DFT results

InGaZnO₄ in a low-density amorphous state at 5.53 g/cm³, Ga atom (neighbours O at 1.84, 1.86, 1.86 and 1.87 Å; nearest metal In at 3.01 Å; 2.39 Å from the defect) at interstitial H (charge +1; as a hydroxyl; nearest metals Ga at 2.4 Å, Ga at 2.5 Å, In at 2.7 Å, Ga at 2.8 Å and In at 3.5 Å) by r2SCAN meta-GGA (remark: such values missed their lab check; a learned potential made the glass) → ⁷¹Ga C_Q -16.9 MHz, η (EFG) 0.69